{"compound": "α-quartz germanium dioxide", "space_group": "P3121", "system": "B atom occupying a Ge lattice site, μ_tot(q = +1) = 2 μB, μ_tot(q = 0) = 1 μB, q = +1 in a metastable atomic configuration", "method": "DFT (r2SCAN)", "remark": "the same atoms are lower as another defect; one charge would lose its carrier to a band; depends on the cell's size", "generalised configuration coordinate offset ΔQ between the +1 and 0 charge states [amu^½ Å]": 1.12, "maximum atomic displacement between charge states +1 and 0 [Å]": 0.06}
{"compound": "rutile titanium dioxide", "space_group": "P42/mnm", "system": "Ga atom occupying a Ti lattice site, total magnetic moment 2 μB for q = +1 and 1 μB for q = 0", "method": "HISS", "remark": "depends on the cell's size", "generalised configuration coordinate offset ΔQ between the +1 and 0 charge states [amu^½ Å]": 3.05, "maximum atomic displacement between charge states +1 and 0 [Å]": 0.23}
{"compound": "beta-gallium oxide", "system": "defect pair of a vacant Ga site and a N atom occupying an O lattice site, mean bond lengths 1.84 Å to the 4 O neighbours of the Ga site and 1.87 Å to the 3 Ga neighbours of the O site, net magnetization 1 μB at charge -1 and 0 μB at charge -2, metastable configuration of charge -1", "method": "DFT (r2SCAN)", "remark": "one charge is never the lowest (negative U)", "generalised configuration coordinate offset ΔQ between the -1 and -2 charge states [amu^½ Å]": 3.39, "maximum atomic displacement between charge states -1 and -2 [Å]": 0.26}
{"compound": "In on Al's site near the interface of Al2O3 on As-terminated In0.5Ga0.5As(001)", "system": "0.4 Å into the amorphous Al2O3 from interface 1, the upper As-terminated (001) face of In0.5Ga0.5As against Al2O3, at a site bonded to 4 O", "method": "hybrid DFT (HSE06)", "remark": "one site in one model; the glass itself may hold the carrier; includes a wider rearrangement of the stack; not converged with the cell's size; this method missed its lab check; includes rebonding", "mass-weighted structural difference between the equilibrium geometries in charge states 0 and -2 [amu^½ Å]": 18.0}
{"compound": "an O vacancy near the interface of amorphous Al2O3 on amorphous SiO2", "system": "3.2 Å into the amorphous Al2O3 from interface 2, at a site bonded to 3 Al", "method": "hybrid DFT (HSE06)", "remark": "one site in one model; not converged with the cell's size; an unsure charge correction; a lower structure may be missing; this method missed its lab check; includes rebonding", "mass-weighted structural difference between the equilibrium geometries in charge states +2 and 0 [amu^½ Å]": 18.1}
{"compound": "zinc telluride", "space_group": "F-43m", "system": "Ge atom occupying a Zn lattice site, total magnetic moment 1 μB for q = +1 and 0 μB for q = 0", "method": "DFT (r2SCAN)", "generalised configuration coordinate offset ΔQ between the +1 and 0 charge states [amu^½ Å]": 2.89, "maximum atomic displacement between charge states +1 and 0 [Å]": 0.11}
{"compound": "zincblende cadmium telluride", "system": "vacant Te site, total magnetic moment 1 μB for q = +1 and 0 μB for q = 0", "method": "DFT (r2SCAN)", "remark": "one charge is never the lowest (negative U)", "generalised configuration coordinate offset ΔQ between the +1 and 0 charge states [amu^½ Å]": 18.83, "maximum atomic displacement between charge states +1 and 0 [Å]": 1.46}
{"compound": "α-alumina", "system": "Si atom occupying an Al lattice site, total magnetic moment 0 μB for q = +1 and 1 μB for q = 0", "method": "hybrid DFT (HSE06)", "remark": "one charge is never the lowest (negative U)", "generalised configuration coordinate offset ΔQ between the +1 and 0 charge states [amu^½ Å]": 2.98, "maximum atomic displacement between charge states +1 and 0 [Å]": 0.33}
{"compound": "HZO", "space_group": "Pc", "system": "C atom occupying an O lattice site, O site, 2 Hf + 2 Zr neighbours at a mean 2.19 Å, net moment 0 μB at charge +2 and 1 μB at charge +1, metastable form at charge +2", "method": "DFT (r2SCAN)", "remark": "one charge is never the lowest (negative U)", "generalised configuration coordinate offset ΔQ between the +2 and +1 charge states [amu^½ Å]": 3.03, "maximum atomic displacement between charge states +2 and +1 [Å]": 0.26}
{"compound": "zincblende gallium arsenide", "space_group": "F-43m", "system": "Nb atom occupying a Ga lattice site, total magnetic moment 1 μB for q = +1 and 2 μB for q = 0", "method": "DD-r2SCAN", "generalised configuration coordinate offset ΔQ between the +1 and 0 charge states [amu^½ Å]": 1.31, "maximum atomic displacement between charge states +1 and 0 [Å]": 0.04}
{"compound": "MgO", "space_group": "Fm-3m", "system": "Hg on Mg's site, net spin 1 μB at charge -1 and 0 μB at charge -2", "method": "HISS", "generalised configuration coordinate offset ΔQ between the -1 and -2 charge states [amu^½ Å]": 1.27, "maximum atomic displacement between charge states -1 and -2 [Å]": 0.09}
{"compound": "bixbyite In2O3", "space_group": "Ia-3", "system": "Sn on In's site next to a vacancy of In, on the In site with 6 O neighbours at a mean 2.18 Å and the In site with 6 O neighbours at a mean 2.19 Å, net spin 1 μB at charge -1 and 0 μB at charge -2, in a metastable form at charge -2", "method": "HISS", "remark": "one charge is never the lowest (negative U)", "generalised configuration coordinate offset ΔQ between the -1 and -2 charge states [amu^½ Å]": 2.75, "maximum atomic displacement between charge states -1 and -2 [Å]": 0.13}